First-principles data

| Compound | Case | Method | Remark | Result |
|---|---|---|---|---|
| amorphous In-Ga oxide (In:Ga = 1:2) | O atom (bonded to 2 In and 1 Ga at 1.80 to 2.11 Å), defect-free, quenched sample 8 | LAK on r2SCAN geometries | such values missed their lab check; a learned potential made the glass | ¹⁷O quadrupolar coupling constant C_Q 5.58 MHz |
| amorphous ternary oxide containing indium and gallium in a mole ratio of 3 to 1 | O atom (bonded to 2 In and 1 Ga at 1.85 to 2.09 Å), quenched, defect-free, sample ID 7 | LAK on r2SCAN geometries | such values missed their lab check; a learned potential made the glass | ¹⁷O quadrupolar coupling constant C_Q -3.53 MHz |
| amorphous ternary oxide containing indium and gallium in a mole ratio of 2 to 1 | O atom (bonded to 3 In and 1 Ga at 1.93 to 2.26 Å), quenched, defect-free, sample ID 3 | r2SCAN with semicore states | such values missed their lab check; a learned potential made the glass | ¹⁷O quadrupolar coupling constant C_Q 2.87 MHz |
| clean surface of HfO2 in the amorphous phase | Cl atom (bonded to Hf of the surface) of reacted HfCl4 (split into Cl3Hf (on Hf and O) and Cl (on Hf)), θ = 0.84 nm⁻² | r2SCAN on r2SCAN+rVV10 geometries | one small patch, and a learned potential made the glass; other products may be lower | ground-state partial charge on Cl from Bader analysis -0.66 e; atoms-in-molecules (AIM) charge on Cl with the core vacancy present and its charge counted 0.07 e; Bader electrons gained by the adsorbate upon core-hole creation (overestimates the charge transfer) 0.23 |